## ScRu2Co (P4/mmm)
vdW-DF2 results
DOS near EF (about ±0.2 eV): 1.499 states/eV per atom
mean Fermi speed: 2.951 10⁵ m/s
near-EF spin polarization: -26.18 %
largest local spin magnetic moment μ_spin: 0.899 μB

## cesium tetrafluoroaurate (CsAuF₄) (P4/mmm, No. 123)
r2SCAN results
DOS near EF (about ±0.2 eV): 0.154 states/eV per atom

## HfZr2Ge2 (P3m1)
LDA results
DOS near EF (about ±0.2 eV): 0.647 states/eV per atom

## V₂Ce (P6/mmm, No. 191), same cell size and shape as LuV₂
PBEsol results
DOS near EF (about ±0.2 eV): 2.349 states/eV per atom
mean Fermi speed: 1.970 10⁵ m/s
near-EF spin polarization: 10.45 %
largest local spin magnetic moment μ_spin: 0.272 μB

## NbW₂Se₄Te₂ (P3m1, No. 156)
HSE06 results
DOS near EF (about ±0.2 eV): 0.413 states/eV per atom

## Co2Cu7 (P-31m), on the lattice of Co2Pt7
PBEsol results
DOS near EF (about ±0.2 eV): 0.680 states/eV per atom
near-EF spin polarization: -48.41 %
largest local spin magnetic moment μ_spin: 1.789 μB
orbital magnetic moment μL of the most magnetic species: 0.139 μB

## Pt₃TeSe₃S₂ (Cm, No. 8), biaxially strained by -4.5% in the (010) plane, cell otherwise fixed
LDA results
DOS near EF (about ±0.2 eV): 0.243 states/eV per atom

## CuPt₅P (P4/mmm, No. 123)
PBEsol results
DOS near EF (about ±0.2 eV): 0.782 states/eV per atom
shear modulus (VRH average): 77.91 GPa
aggregate Young's modulus Y (VRH): 211.6 GPa
second-order elastic constant C11: 330.5 GPa
second-order elastic constant C12: 230.7 GPa
second-order elastic constant C13: 193.3 GPa